DFT results

near-interface Ge dangling-bond defect backed by one Ge and two Si at SiO2 on relaxed Si0.25Ge0.75(001), 0.9 Å into the Si0.25Ge0.75 from interface 1 by TASK (remark: one site in one model; one charge is only metastable; the same calculation in HSE06 failed its lab check on Si and SiC) -> energy of the +1/0 transition level relative to the valence-band edge of Si0.25Ge0.75 -0.68 eV
the aqueous cleavage of the Hf-N bond of Hf(NH2)3-NHHf(NH2)3 (a cluster model of a nitrogen-rich nitride of Hf) by acid hydrolysis with H3O⁺, 3 further explicit waters, etchant at 1 mol/L, hydrolysis by PBE0-D3(BJ)/SMD//B3LYP-D4 (remark: this method missed its lab check; the change with temperature is unreliable; the metal has fewer neighbors than in many solids, so may react far more easily than its film; the metal may hold too few waters; ωB97M-V's barriers on metals are below measured ones; forms with a further bridge, which can be much lower, were left out) -> log10(k_Eyring/s⁻¹) per bond at 80 °C with 1 mol/L etchant 8.6, log10(k_Eyring/s⁻¹) per bond at 160 °C with 1 mol/L etchant 9.6
substrate-free film with 6 layers of cations cut parallel to (100) from a theta-phase Al2O3 crystal (C2/m), indexed on a 11.8 × 2.9 × 5.6 Å cell, 2×1 cell, with 1 × (O added as a peroxide) on each face per 33 Å² cell by r²SCAN+rVV10 (remark: not checked against measurements) -> ⟨M–O⟩ bond length of 3-coordinated surface O atoms 1.83 angstrom, Bader partial charge averaged over surface oxygen atoms bridging 3 cations -1.64 e, mean bond length of peroxide O bound to 2 cations (at the surface) 1.90 Å, mean Bader charge of peroxide O bound to 2 cations (at the surface) -0.88 e
the gas-phase dissociative electron attachment e⁻ + AsO2(OH) → AsO(OH)⁻ + O by PBE0-D3(BJ)//ωB97X-D3(BJ) (remark: not checked against measurements) -> 0 K thermochemical threshold energy 1.82 eV
elemental silicon (Si) (space group Fd-3m), C dopant on the Si lattice site at the Shockley partial with 90° between its line and Burgers vector, Burgers vector 1/6⟨112⟩, line along ⟨110⟩, glide plane (111), core structure: glide set, with the single-period reconstruction, one defect per 15.4 Å of line by HSE06 on r²SCAN geometries (remark: the same calculation in r2SCAN missed its lab check) -> E_b to the dislocation (q = 0, E_b > 0 attractive) 0.97 eV
the gas-phase reaction SiH3Cl → SiH2 + HCl by transition-state theory on ωB97M(2)//ωB97M-V with Lindemann falloff (remark: the same calculation in ωB97M-V missed its lab check on main-group rates; the saddle lies below the separated products) -> lg(k/s⁻¹) at 300 °C in 100 Pa of N2 -15.2
the reaction Ru(Cp)* → Ru(cyclo[CCHCHCHCH])* + H* on Ru(10-11) by optB88-vdW//rev-vdW-DF2 (remark: this method puts whole depositions too far uphill) -> surface reaction energy ΔE, each adsorbate in its own cell 0.01 eV
α-cristobalite SiO2(101) with 4.9 single Si-OH groups per nm², reaction O-HfCl3* + NH3 → O-HfCl2(NH2)* + HCl (co-reactant's ligand exchange; following O-H* + HfCl4 → O-HfCl3* + HCl; the grafted Hf is bonded to one O and one OH of the surface), 1.63 nm² cell by HSE06-D3(BJ)//r²SCAN+rVV10 (remark: r2SCAN+rVV10 missed its lab check on barriers; the saddle may be that of another motion) -> activation barrier relative to the adsorbed state 1.84 eV, ΔE‡ measured from the infinitely separated reactants 0.63 eV, reverse barrier height with respect to the products in their adsorbed state 0.11 eV, energetic span δE, max(E_j − E_i) with state j after state i, desorption included 2.10 eV
polar orthorhombic (Pca21) HfO2 with Gd on 12.5% of the cation sites, Ge on 6.25% of the cation sites and compensating vacancies on 3.12% of the O sites, stress-free, one quasi-random Hf26Gd4Ge2O62 cell, uniform polarization reversal with oxygen crossing the cation planes, through Pbcm by HSE06 on r²SCAN+rVV10 geometries (remark: includes an atom's hop to another site; 4f levels left out) -> calculated E_g (at the transition state) 4.49 eV
the gas-phase dissociative ionization e⁻ + WF5(OSiMe3) → WF5 + OSiMe3⁺ (rearranged) + 2 e⁻ by ωB97M-V//ωB97X-D3(BJ) (remark: not checked against measurements) -> 0 K thermochemical threshold energy 10.50 eV
monoclinic hafnium(IV) oxide (space group P21/c), silver interstitial, in its lowest form at each charge by HSE06 (remark: not checked against measurements) -> lowest principal value of the force dipole tensor at defect charge q = +3, Fermi level at the top of the valence band (positive when it dilates the crystal) 9.5 eV, intermediate principal component of the defect elastic dipole in charge state +3, Fermi energy at the valence-band maximum, positive for a defect that expands the host 19.2 eV, maximum eigenvalue of the elastic dipole tensor P_ij for q = +3 and E_F = E_VBM (positive = expansive) 22.4 eV
surface reaction CH3CH2OH_ads → CH2CH2OH_ads + H_ads on single-crystal Cu(111) by rev-vdW-DF2 (remark: this method missed its lab check) -> barrier height from the adsorbed reactant to the transition state 1.45 eV, E_TS relative to the gas-phase reactant 0.96 eV
germanium dangling bond back-bonded to three oxygen atoms near the interface of GeO2 with Ge(111), 5.9 Å into the amorphous GeO2 from interface 2, total charge 0, reaction: Ge• + H2 → Ge-H + H by HISS (remark: one path at one site in one model; not checked against measurements) -> energy of the initial state with respect to the neutral dangling bond plus free H2 -0.01 eV, transition-state energy relative to the isolated neutral dangling bond and gas-phase H2 1.00 eV, E_FS relative to neutral DB + H2(g) 0.83 eV, reaction energy referenced to isolated reactants, with the products fully separated 0.77 eV
pair of neutral Tl atoms in vacuum, lowest electronic state found, head-on collision, by centre-of-mass energy by scalar-relativistic ωB97M-V (remark: not checked against measurements; lacks spin-orbit coupling, which matters here) -> r_min(E = 1 eV) 2.266 angstrom, r_min(E = 3 eV) 2.108 angstrom, r_min(E = 10 eV) 1.869 angstrom, r_min(E = 30 eV) 1.620 angstrom, r_min(E = 100 eV) 1.337 angstrom
gas-phase reaction MoO2Br2 + SiH(NH2)3 → MoH(O)2Br + SiBr(NH2)3, second reactant: a molecular model of a hydride on nitride; surface modeled: silicon nitride by transition-state theory with Eckart tunneling on r²SCAN-D4//ωB97X-D3(BJ) (ωB97X-V for some structures) (remark: not checked against measurements; another of the model's groups binds in the highest saddle, which may lie too low) -> log10 rate constant (cm3 molecule-1 s-1, 100 °C, high-P limit) -20.0, log10 rate constant (cm3 molecule-1 s-1, 200 °C, high-P limit) -19.2, log10 rate constant (cm3 molecule-1 s-1, 300 °C, high-P limit) -18.7, log10 rate constant (cm3 molecule-1 s-1, 400 °C, high-P limit) -18.4
In on Ta's site in amorphous Ta36Si14N50, mean over sites by r²SCAN (remark: not checked against measurements; a learned potential made the glass; other atoms move most in some hops; some hops differ from the host atom's; only 1 site gave a value; sites were chosen for an easy hop of the host's atom) -> vacancy-mechanism activation energy referenced to Ta self-diffusion, ΔE_m − E_b with E_b positive for attraction -1.27 eV